gold bismuth antimonide (Au8Bi2Sb) (No. 12); PET-MAD-S 1.6 (machine-learned potential); bulk modulus 105 GPa
MgTaCo2 intermetallic (No. 225), using the MgZrCo2 cell parameters; DFT-PBEsol; bulk modulus 138 GPa
BaSrPt intermetallic (No. 129); DFT (r2SCAN) (remark: without LO-TO splitting); maximum zone-center phonon frequency (no LO-TO splitting) 150 1/cm
Pb2ZrTiO6 (PZT 50/50) (No. 25), (001) plane strained biaxially by +1.5%; MACE-MPA-0 (machine-learned potential); average volume per atom 15 Å^3/atom
MoAg2LiO3F3 (No. 146); PET-OMat-S (machine-learned potential); average volume per atom 14 Å^3/atom
CrRuIr2 intermetallic (No. 123), using the NbRuIr2 cell parameters; hybrid DFT (HSE06) (remark: doubtful); total magnetic moment per atom 0.1 μB/atom
Rb2N2F (C2/m); PET-MAD-S 1.6 (machine-learned potential); average volume per atom 21 Å^3/atom
WRu4NiAl2 intermetallic (No. 166); DFT (r2SCAN); computed bandgap 0.0 eV
La5Cd2Sn intermetallic (No. 140), (001) plane strained biaxially by -1.2%; DFT (r2SCAN); average volume per atom 32 Å^3/atom
InGaZnO4 (R3m); vdW-DF3-opt2; computed Eg^dir 1.180 eV [experiment: InGaZnO4 (R-3m): band gap = 3.5 eV (single crystal)]
Mg2Cu intermetallic (No. 225); CHGNet 0.3.0 (machine-learned potential) (remark: without LO-TO splitting); maximum zone-center phonon frequency (no LO-TO splitting) 194 1/cm
NbV4Rh intermetallic (No. 216), uniaxial strain ε = -1.5% along [001]; hybrid DFT (HSE06); computed bandgap 0.0 eV
Ti4P5 (I4/m); DFT (r2SCAN); average volume per atom 17 Å^3/atom
CrGaInScO6 (No. 146); mBEEF (remark: doubtful: it includes the strain energy of another functional's geometry); ΔEf -2.5 eV per atom
Co2WSi3 (P-4m2), +1.6% biaxial strain in the (001) plane, other dimensions held; hybrid DFT (HSE06); average nearest-neighbor distance 2.365 Å; smallest first-neighbour distance of silicon 2.357 Å; longest center-to-vertex distance in the Si coordination polyhedron 2.379 Å
Pd6AuCu intermetallic (No. 123), uniaxial strain ε = +1.2% along [001]; hybrid DFT (HSE06); average volume per atom 15 Å^3/atom
Sc5Co4Pd intermetallic (No. 123); N12; computed bandgap 0.0 eV
Ba2Zn2Sn intermetallic (No. 15); SevenNet-0 (machine-learned potential) (remark: without LO-TO splitting); maximum zone-center phonon frequency (no LO-TO splitting) 102 1/cm
Sc4GaC2Bi (No. 187); BEEF-vdW; average volume per atom 18 Å^3/atom
Li2CN2 (I4/mmm), -0.5% biaxial strain in the (001) plane; DFT-PBEsol; lattice strain Δd/d0 of the (001) planes 0.313 %
Mn2FePtPd2 intermetallic (No. 99); DFT-PBEsol (remark: not the ground state); DOS within ~0.2 eV of EF 0.603 states/eV per atom; degree of spin polarisation around EF -47.48 %; largest atomic spin magnetic moment 3.789 μB
La4In5Se13 (Pbam); DFT (r2SCAN); crystal density 5.988 g/cm^3; average nearest-neighbor distance 2.765 Å; a 12.58 Å; unit-cell parameter b 22.75 Å; unit-cell parameter c 4.178 Å; d_avg (Se site to first-shell neighbours) 2.921 Å
Sc2Ge2O7 (Fd-3m); DFT (r2SCAN); ΔEf -2.8 eV per atom
cesium potassium vanadium bromide (Cs2KVBr6) (No. 225), FM ordering; DFT-PBEsol (remark: doubtful: the average over energy may be far from the value at the Fermi level itself, and can even change the other way); DOS within ~0.4 eV of EF 0.411 states/eV per atom